Computed values

crystal & space group & system & theory & result \\
\hline
Ag2CdGeTeSe3 & Cm & N on Te's site, in the growth that favours it most & r²SCAN+rVV10 with HSE06 band edges & E_f(q = 0, EF = E_VBM) 3.35 eV; E_f(q = -1, EF = E_VBM) 3.38 eV \\
MoxCr1−xSi2 (x = 0.381) & P6_222, hexagonal & randomly substituted solid solution & r2SCAN meta-GGA & mixing enthalpy ΔH_mix 21.9 meV/atom; interaction parameter Ω 0.279 eV per shared site; mass density 5.63 g/cm³; (V − V_Vegard)/V_Vegard 0.6 % \\
2H-NiBaO3 & - & Co on the Ni site & r²SCAN with HSE06 band edges & ZPL of the conduction-band-to-defect transition (initial charge state +1) 1.93 eV; structural relaxation energy after a defect of charge +1 captures an electron 0.54 eV; mean phonon energy of the q → q − 1 electron-capture transition with q = +1 49 meV; Huang–Rhys factor S (lower bound, electron capture, q = +1) 10.9; classical barrier for nonradiative electron capture in the +1 charge state 0.90 eV; luminescence band maximum for radiative capture of an electron by the defect with charge +1 1.39 eV \\
LuNixFe1−xO3 (x = 0.25) & Pnma, orthorhombic & randomly substituted solid solution & HSE06 hybrid DFT & theoretical VBM–CBM gap 2.13 eV \\